First-principles data

* MgZnSSe in No. 156, (112̄0) facet, film thickness 8.1 Å: PET-OMat-S (machine-learned potential) surface energy 0.4 J/m2
* GaAlAsSb in No. 160, (112̄0) facet, film thickness 6.3 Å: DFT (r2SCAN) (remark: doubtful: it includes the strain energy of another functional's geometry) surface energy 0.7 J/m2
* CoNiAl₂ in No. 51, (1 0 0) facet, film thickness 4.0 Å: PET-OMat-S (machine-learned potential) surface energy 1.8 J/m2
* rutile SnO2 in P42/mnm, (001) surface, 6.4 Å film: MACE-MPA-0 (machine-learned potential) surface energy 1.7 J/m2
* PtPb in No. 194, (101̄0) facet, film thickness 3.8 Å: DFT (PBE) surface energy 0.6 J/m2
* ordered Ga₀.₅Al₀.₅P in No. 26, (0 1 0) facet, film thickness 20.2 Å: DFT (r2SCAN) (remark: doubtful: it includes the strain energy of another functional's geometry) surface energy 0.8 J/m2
* InAlPAs in R3m, (11-20) surface, 8.1 Å film: PET-MAD-S 1.6 (machine-learned potential) surface energy 0.7 J/m2
* YSeH in No. 187, (112̄0) facet, film thickness 7.6 Å: PET-MAD-S 1.6 (machine-learned potential) surface energy 1.0 J/m2
* sphalerite-type CdSe, (1 1 0) facet, film thickness 6.4 Å: bond-order (force field) surface energy 0.7 J/m2
* NaBi₃ in No. 194, (0001) facet, film thickness 5.6 Å: DFT (PBEsol) surface energy 0.3 J/m2
* ordered ZnS₀.₅Se₀.₅ in No. 160, (112̄0) facet, film thickness 7.9 Å: DFT (PBE) surface energy 0.3 J/m2
* ordered In₀.₆Ga₀.₄As in No. 44, (1 0 0) facet, film thickness 4.2 Å: SevenNet-l3i5 (machine-learned potential) surface energy 0.4 J/m2